According to DFT-PBE, the (11-20) surface of MnCdPI in P3m1 (7.8 Å film) (remark: doubtful: the cells may differ in a second way, such as a distortion that only some of them made, so their differences needn't come from the stated change) has a γ<sub>surf</sub> of -0.10 J m⁻². At the MACE-MPA-0 (machine-learned potential) level, a (001)-oriented orthorhombic Ag<sub>2</sub>O<sub>4</sub>S surface (d<sub>slab</sub> = 12.3 Å) shows a γ<sub>surf</sub> of 0.28 J m⁻². At the DFT-PBE level, a (001)-oriented AsCoLi surface in P4/nmm, tetragonal (d<sub>slab</sub> = 12.1 Å) (remark: doubtful: it includes the strain energy of another functional's geometry) shows a γ<sub>surf</sub> of 0.36 J m⁻². According to DFT-PBE, a (10-10)-oriented CGeSn<sub>2</sub> surface in P6<sub>3</sub>mc, hexagonal (d<sub>slab</sub> = 13.5 Å) (remark: doubtful: it includes the strain energy of another functional's geometry) has a γ<sub>surf</sub> of 0.36 J m⁻². According to DFT-r2SCAN, a (100)-oriented AuCuSn<sub>8</sub> surface in C222, orthorhombic (d<sub>slab</sub> = 10.0 Å) (remark: doubtful: it includes the strain energy of another functional's geometry) has a γ<sub>surf</sub> of 0.51 J m⁻². At the rigid-ion Morse (force field) level, a (0001)-oriented surface of geikielite (MgO<sub>3</sub>Ti) (d<sub>slab</sub> = 18.7 Å) shows a γ<sub>surf</sub> of 2.23 J m⁻². At the PET-MAD-S 1.6 (machine-learned potential) level, the (11-20) surface of GaBAsSb in R3m (7.7 Å film) shows a γ<sub>surf</sub> of 0.81 J m⁻². At the r2SCAN+SOC level, a (10-10)-oriented NW surface in P6<sub>3</sub>mc, hexagonal (d<sub>slab</sub> = 5.0 Å) (remark: doubtful: it includes the strain energy of another functional's geometry) shows a γ<sub>surf</sub> of 1.16 J m⁻². According to PET-OMAD-S (machine-learned potential), a (100)-oriented La<sub>2</sub>S<sub>5</sub>Sn surface in Pbam, orthorhombic (d<sub>slab</sub> = 7.9 Å) has a γ<sub>surf</sub> of 0.19 J m⁻². According to PET-OMat-S (machine-learned potential), a (010)-oriented CoNiSi<sub>2</sub> surface in Pmc2<sub>1</sub>, orthorhombic (d<sub>slab</sub> = 17.5 Å) has a γ<sub>surf</sub> of 2.90 J m⁻². At the PET-OMAD-S (machine-learned potential) level, a (110)-oriented CuN<sub>2</sub>P surface in I-42d, tetragonal (d<sub>slab</sub> = 9.3 Å) shows a γ<sub>surf</sub> of 1.57 J m⁻². According to PET-OMAD-S (machine-learned potential), a (11-20)-oriented Al<sub>2</sub>NP surface in P3m1, trigonal (d<sub>slab</sub> = 3.5 Å) has a γ<sub>surf</sub> of 0.50 J m⁻². At the DFT-r2SCAN level, GdYGe₂ (010) in Amm2 (film thickness 4.3 Å) shows a γ<sub>surf</sub> of 1.69 J m⁻². At the PET-OMAD-S (machine-learned potential) level, the (10-10) surface of HfTi2N3 in P-3m1 (5.4 Å film) shows a γ<sub>surf</sub> of 3.03 J m⁻². According to PET-MAD-S 1.6 (machine-learned potential), the (010) surface of RhCuAl2 in C2/m (4.3 Å film) has a γ<sub>surf</sub> of 1.85 J m⁻². At the DFT-PBEsol level, a (100)-oriented Ge<sub>2</sub>MoSi<sub>4</sub>W<sub>2</sub> surface in Fmm2, orthorhombic (d<sub>slab</sub> = 9.2 Å) shows a γ<sub>surf</sub> of 2.30 J m⁻². At the WC level, a (100)-oriented ordered Mg<sub>0.8</sub>Zn<sub>0.2</sub>O surface in C2/m, monoclinic (d<sub>slab</sub> = 4.3 Å) (remark: doubtful: it includes the strain energy of another functional's geometry) shows a γ<sub>surf</sub> of 3.41 J m⁻². At the PW91 level, a (010)-oriented CNZr<sub>4</sub> surface in Cmmm, orthorhombic (d<sub>slab</sub> = 15.3 Å) (remark: doubtful: it includes the strain energy of another functional's geometry) shows a γ<sub>surf</sub> of 1.85 J m⁻². At the DFT-PBEsol level, the (0001) surface of LaAu3 in P63/mmc (4.7 Å film) shows a γ<sub>surf</sub> of 1.10 J m⁻². At the DFT-r2SCAN level, a (001)-oriented pyrite P<sub>2</sub>Pt surface (d<sub>slab</sub> = 5.7 Å) shows a γ<sub>surf</sub> of 1.34 J m⁻². At the PET-OMat-S (machine-learned potential) level, a (10-10)-oriented NiPd surface in R-3m, rhombohedral (d<sub>slab</sub> = 4.6 Å) shows a γ<sub>surf</sub> of 1.67 J m⁻². According to DFT-PBEsol, a (010)-oriented Al<sub>2</sub>CoNi<sub>2</sub>Ti surface in Amm2, orthorhombic (d<sub>slab</sub> = 6.2 Å) has a γ<sub>surf</sub> of 1.91 J m⁻². At the PET-OMat-S+D3(BJ) (machine-learned potential) level, a (11-20)-oriented wurtzite InSb surface (d<sub>slab</sub> = 7.0 Å) shows a γ<sub>surf</sub> of 0.50 J m⁻². According to WC, a (110)-oriented AlN surface in F-43m, cubic (d<sub>slab</sub> = 14.0 Å) has a γ<sub>surf</sub> of 2.43 J m⁻².